With DD-PBE0, we obtain for a +2 charged peroxide defect (self-trapped holes) in melt-quenched amorphous InGaZnO<sub>4</sub> (3 K/ps) (mean value for sites at the upper edge of the valence band) (remark: a learned potential made the glass; not checked against measurements, and a related check on crystals missed) a transition level below conduction band (+2/0) of 2.05 eV and a transition level above valence band (+2/0) of 1.49 eV.